DFT results

Crystal  Space group  Case  Theory  Remark  Result
Na4Zr2Ge4SO13  P1  -  hybrid DFT (HSE06)  -  lattice constant a 5.635 Å; lattice constant b 6.836 Å; lattice constant c 9.591 Å
RhCaP  No. 198  (001) slab, film thickness 6.1 Å  DFT (PBEsol)  -  density of states within about 0.2 eV of the Fermi level 0.606 states/eV per atom
Ni₃Co₄  No. 176  -  DFT (r2SCAN)  -  density of states within about 0.4 eV of the Fermi level 0.881 states/eV per atom; spin polarisation near the Fermi level -67.52 %; largest spin moment on one atom 1.932 μB
Fe₄MnSc  No. 216  neutral v_Mn, 24-atom supercell, elemental reference states  DFT (r2SCAN)  -  formation energy 2.26 eV
Nb4BSi  P4/mcc  -  DFT (PBEsol)  -  volume 14.7 Å³/atom
AuPd₂La₅  No. 140  neutral v_Pd, 32-atom simulation cell  vdW-DF-cx  -  density of states within about 0.4 eV of the Fermi level 1.218 states/eV per atom
Ti6AuAs2  P31m  neutral Ti vacancy (11-fold site), 27-atom cell  DFT (r2SCAN)  doubtful: a label or description may not fit the structure that was computed  density of states within about 0.4 eV of the Fermi level 0.841 states/eV per atom
AuYO₂  No. 194  La_Y, 1/8 substitution  TPSS  -  computed widest gap near the Fermi level 2.647 eV; computed gap between filled and empty levels 2.647 eV
In2GaTeSe2  Cm  sheet, 1 layer  HSE06+D3  -  mean distance to the nearest neighbour 2.620 Å; height between the outermost atoms 5.458 Å; lattice constant a 4.033 Å; lattice constant b 20.97 Å
BaYZn2Ge2  P63/mmc  neutral H interstitial, 36-atom cell  hybrid DFT (HSE06)  -  density of states within about 0.4 eV of the Fermi level 0.396 states/eV per atom
Bi₂Ca₂Sr₂S  No. 139  (100) slab, film thickness 5.2 Å  HSE12  doubtful: it includes the strain energy of another functional's geometry  surface energy 0.45 J/m2
IrLi₂Na₂O₄  No. 12  (001) slab, film thickness 6.0 Å  hybrid DFT (HSE06)  -  net magnetic moment 0.11 μB/atom